DFT results

crystal & space group & functional & density ρ [g/cm³] & energy relative to the most stable decomposition products [meV/atom] & energy of cohesion [eV per atom] \\
\hline
CaSO3 & P21/c & r2SCAN meta-GGA & 2.94 & 50 & 5.06 \\
AgAu2Ga3O15Sc6 & P-6m2 & r2SCAN meta-GGA & 6.10 & 19 & 5.86 \\